DFT results

According to hybrid DFT (HSE06), WOBr3 (C2/m, monoclinic) (uniaxial [100] strain of +1%) has a calculated band gap of 0.00 eV.